Computed values

[PET-OMAD-S (machine-learned potential)] YAgTe2 in C2/m: formation energy = -0.91 eV per atom